[r2SCAN+rVV10] C7H5N3O2 (P-1, No. 2): B/G = 2.17, compressional wave velocity = 3.93 km s⁻¹, transverse speed of sound = 2.10 km s⁻¹, mean acoustic wave velocity = 2.35 km s⁻¹, Debye temp. = 325 K, theoretical minimum κL = 0.98 W/mK
[HSE06] Cu5MnF12 (C2/m, No. 12): computed band gap = 2.05 eV
[r2SCAN] Mg2Pd6H (Fm-3m, No. 225): reflectance at 450 nm = 57 %, reflectance at 550 nm = 53 %, reflectance at 633 nm = 50 %, reflectance at 650 nm = 51 %
[r2SCAN shifted to the HSE06 gap] Zn2AuInS4 (I-42m, No. 121): ordinary refractive index at 589 nm = 2.72, c-axis refractive index at 589 nm = 2.83